First-principles data

According to r2SCAN meta-GGA, Ca2Pd3ZnSi4 in #115 has an interband part of Im ε(ω) at a photon energy of 0.5 eV of 64, an interband part of Im ε(ω) at a photon energy of 0.75 eV of 40, an interband part of Im ε(ω) at a photon energy of 1 eV of 25, an interband part of Im ε(ω) at a photon energy of 1.25 eV of 24, an interband part of Im ε(ω) at a photon energy of 1.5 eV of 17 and an interband part of Im ε(ω) at a photon energy of 2 eV of 9.6.
According to r2SCAN shifted to the HSE06 gap, Ba4AlNbO8 in #65 has a refractive index n (λ → ∞) of 2.02, a high-frequency dielectric constant ε∞ of 4.09, an index of refraction n for 589 nm light of 2.07, a birefringence in the long-wavelength limit of 0.010, a 589 nm birefringence of 0.015 and an Abbe number of 30.